Computed values

monoclinic PbN3Cl (P2_1/m, monoclinic) by PBEsol → real refractive index (193 nm) 1.605, k (193 nm) 1.736, orientationally averaged refractive index in the long-wavelength limit 2.348
monoclinic NbWS4 (P2/m, monoclinic) by v2-sregTM → real refractive index (193 nm) 2.175, k (193 nm) 2.303
SnTiO3 (R-3c) by r2SCAN (remark: doubtful: two programs disagree under PBEsol) → real refractive index (193 nm) 1.972, k (193 nm) 2.252
PdIn2F5 (P4/mmm), +2% biaxial strain in the (001) plane, other dimensions held by PBEsol → real refractive index (193 nm) 1.213, k (193 nm) 1.523
Mg3Nb2O8 (C2/m) by PBEsol → real refractive index (193 nm) 2.303, k (193 nm) 0.983, orientationally averaged refractive index in the long-wavelength limit 1.911
hexagonal ScAuGa (P-6m2, hexagonal) by r2SCAN (remark: doubtful: two programs disagree under PBEsol) → real refractive index (193 nm) 1.397
tetragonal CaRhN (P4_2/mmc, tetragonal) by TPSS → real refractive index (193 nm) 1.508, k (193 nm) 1.244
SnC6Si (Amm2), -2% uniaxial strain along [010] by rev-vdW-DF2 (remark: doubtful: the cells may differ in a second way, such as a distortion that only some of them made, so their differences needn't come from the stated change) → real refractive index (193 nm) 1.220, k (193 nm) 1.024
orthorhombic ScGa2AlN4 (Pmm2, orthorhombic) by PBEsol → real refractive index (193 nm) 2.110, k (193 nm) 1.855, orientationally averaged refractive index in the long-wavelength limit 2.449
orthorhombic ZrIr (Pmma, orthorhombic) by r2SCAN → real refractive index (193 nm) 1.731, k (193 nm) 2.764
rhombohedral AuRhO2 (R-3m, rhombohedral) by r2SCAN (remark: doubtful: two programs disagree under PBEsol) → real refractive index (193 nm) 1.823
Sr2HgGe (P4/mmm), P4/mmm order with 67% unlike pairs by r2SCAN → real refractive index (193 nm) 1.018
orthorhombic K2PdF3Cl (Amm2, orthorhombic) by r2SCAN (remark: doubtful: two programs disagree under PBEsol) → real refractive index (193 nm) 1.059
trigonal MgHg5SeTe5 (P3m1, trigonal), [1-100] axis strained uniaxially by -2.25% by r2SCAN → real refractive index (193 nm) 1.686, k (193 nm) 2.087
monoclinic CdHfSi2O7 (C2, monoclinic) by r2SCAN (remark: doubtful: two programs disagree under PBEsol) → real refractive index (193 nm) 2.310
tetragonal Mg2Y3 (P4/mmm, tetragonal), P = 3 GPa by r2SCAN (remark: doubtful) → real refractive index (193 nm) 1.338